Compound, Case, Method, Remark, Result
CH₃NCNCH₂(a) → CH₃NCN(a) + CH₂(a) at the Si-terminated CoSi₂(111) surface, -, r2SCAN+rVV10//rev-vdW-DF2, not checked against measurements, reaction energy for separately adsorbed reactants and products -0.33 eV
a free-standing (001) film of 8 cation layers cut from polar orthorhombic (Pca21) HfO2, "polar axis c, in-plane lattice relaxed, with areas as cut, bare, faces named by its polarization as cut", r2SCAN+rVV10, "not checked against measurements; the film left that phase as it relaxed, and what it became depends on the search; the k-mesh can miss a band edge", surface ionization energy at the positive end of the polarization 7.73 eV; VBM depth below the vacuum level of the negative polar face 7.74 eV; electron affinity of the positive polar surface 3.28 eV; χ (P⁻ surface) 3.28 eV; calculated Eg (counting any surface states) 4.5 eV
"(Mg, Mo)-codoped w-GaN with Mg on 6.25% and Mo on 2.08% of cation sites", "zero pressure, one Ga₄₄Mg₃MoN₄₈ SQS", r2SCAN+rVV10, -, average Born effective charge of N perpendicular to the c axis -2.63 e; mean Born effective charge of nitrogen parallel to the c axis -2.78 e
gas-phase dissociative electron attachment e⁻ + SiH2MeCl → SiHMeCl + H⁻, -, PBE0-D3(BJ)//ωB97X-D3(BJ), not checked against measurements, thermochemical threshold at 0 K 3.14 eV